Computed values

## SiH3Cl adsorbed on the Mo(110) surface
detailed balance with unit sticking on RPBE//rev-vdW-DF2 results
remark: the same calculation in rev-vdW-DF2 missed its lab check on binding energies; some starts fell apart, so it may be short-lived
log10 of the desorption rate constant in s⁻¹ at 200 °C: -3.1
log10 of the desorption rate constant in s⁻¹ at 300 °C: 0.3
log10 of the desorption rate constant in s⁻¹ at 400 °C: 2.6

## CH3CHCH2 adsorbed on the Si-terminated (10-11) surface of hexagonal MoSi2
detailed balance with unit sticking on r2SCAN+rVV10//rev-vdW-DF2 results
remark: the same calculation in rev-vdW-DF2 missed its lab check on binding energies
log10 of the desorption rate constant in s⁻¹ at 200 °C: 1.2
log10 of the desorption rate constant in s⁻¹ at 300 °C: 4.1
log10 of the desorption rate constant in s⁻¹ at 400 °C: 6.1

## cyclo-CH2CH2CH2CH2CH2CH2_ads at the Rh(211) surface
detailed balance with unit sticking on optB88-vdW//rev-vdW-DF2 results
remark: the same calculation in rev-vdW-DF2 missed its lab check on binding energies
log10 of the desorption rate constant in s⁻¹ at 200 °C: 5.8
log10 of the desorption rate constant in s⁻¹ at 300 °C: 7.5
log10 of the desorption rate constant in s⁻¹ at 400 °C: 8.6

## BHCl2 adsorbed on the Ru(0001) surface
detailed balance with unit sticking on optB88-vdW//rev-vdW-DF2 results
remark: the same calculation in rev-vdW-DF2 missed its lab check on binding energies
log10 of the desorption rate constant in s⁻¹ at 200 °C: -3.8
log10 of the desorption rate constant in s⁻¹ at 300 °C: -0.2
log10 of the desorption rate constant in s⁻¹ at 400 °C: 2.3